According to r²SCAN+U, NiAmAtO6 in P312 has a Ni–O nearest-neighbor distance of 2.06 Å, an At–O nearest-neighbor distance of 2.14 Å and an Am–O nearest-neighbor distance of 2.19 Å.